## monoclinic CdTiVO4 (No. 8)
DFT-HSE06 results
maximum site-projected spin moment: 2.349 μB

## LaCoNb2O7Br (P4/mmm), -1.5% biaxial strain in the (001) plane
DFT-HSE06 results
maximum site-projected spin moment: 2.695 μB